TiNiPt2AlGa (Pmm2, No. 25) (ordered Pmm2 structure with 100% unlike-atom pairs) was studied in r2SCAN+rVV10 (remark: doubtful: it includes the strain energy of another functional's geometry), where its total energy minus that of the Pmm2 configuration in which 0% of pairs are unlike equals -6.573 meV/atom.
Nb2WReS8 (Pmm2, No. 25) (ordered Pmm2 structure with 57% unlike-atom pairs) was studied in HSE06 (remark: doubtful: it includes the strain energy of another functional's geometry), where its total energy minus that of the Pmm2 configuration in which 0% of pairs are unlike equals -120.2 meV/atom.